First-principles data

Q: What does r2SCAN+U shifted to the HSE06 gap give for V3Ca2O8 (P63, #173)?
A: The refractive index perpendicular to the c axis at 589 nm is 2.23 and the refractive index for 589 nm light polarised parallel to the c-axis is 2.02.

Task: estimate the r2SCAN shifted to the HSE06 gap result for Sr2GaCmO5 (Fmmm).
Answer: RI at 589 nm (along a) 2.00, refractive index along the b axis at 589 nm 2.00 and refractive index for 589 nm light polarised parallel to the c-axis 1.99

Q: What does r2SCAN shifted to the HSE06 gap give for Co5Ta4As5 (I-4, #82)?
A: The refractive index perpendicular to the c axis at 589 nm is 4.86 and the refractive index for 589 nm light polarised parallel to the c-axis is 4.94.

Q: What does r2SCAN shifted to the HSE06 gap give for InBaLiO3 (P21/m, #11)?
A: The refractive index n at 36° from [100] (λ = 589 nm) is 1.94, the n at 589 nm along the indicatrix axis 18° from the crystallographic c axis is 1.96 and the refractive index along the b axis at 589 nm is 1.97.